First-principles data

When Ag2Au2TeSe (Cmm2) is calculated with MACE-MPA-0+D3(BJ) (machine-learned potential), the Voigt–Reuss–Hill shear modulus is 12.36 GPa, the Young's modulus (Voigt–Reuss–Hill average) is 33.23 GPa, the maximum zone-centre vibrational frequency of the computational cell is 218.8 cm-1, the polycrystalline Poisson's ratio ν (Hill average) is 0.344, the vL (polycrystal) is 2.398 km s⁻¹ and the polycrystalline transverse sound velocity is 1.170 km s⁻¹.
When TiNiSi4 (R-3m) is calculated with DFT (PBEsol), the K0 is 142 GPa.
When 4H-ZnS (P63mc) is calculated with GLLB-SC, the computed lowest direct band-gap energy E_dir is 3.785 eV. As measured, it has a band gap of 3.85 eV (4H).
We ran MS1 on HfS (I41md) and found that its formation energy is -1.49 eV per atom.
We ran DFT (PBEsol) on CaLaZn4 (F-43m) (remark: without LO-TO splitting) and found that its ω_max(Γ) is 180 cm-1.
When Dy2AsO2 (I4/mmm) is calculated with r2SCAN meta-GGA, the N(E) within ~0.2 eV of EF is 0.398 states/eV per atom, the spin polarisation near the Fermi level is -60.73 % and the largest on-site spin moment is 4.833 μB.
When Ca2EuZn2Ga (I4/mmm) is calculated with r2SCAN meta-GGA, the K0 is 38 GPa.
When CaIrGaMg (R3m) is calculated with optB88-vdW, the cell volume per atom is 22.1 Å³ per atom.